Simulation summary

atomic F on the Si-terminated C54-TiSi2(111) surface, axes a < b < c, the most weakly bound atom of an adsorbed layer of 10.3 F atoms/nm² (7 per cell), with the others left on the surface, most stable site; rev-vdW-DF2 (remark: the clean surface is partly reconstructed; the layer reconstructs the surface, and other reconstructions may be lower); ν_min(F) (lowest of 3 modes, fixed host) 194 1/cm; F vibrational frequency (second highest of three modes, frozen lattice) 325 1/cm; highest of three vibrational eigenfrequencies with only the F atom free to move 477 1/cm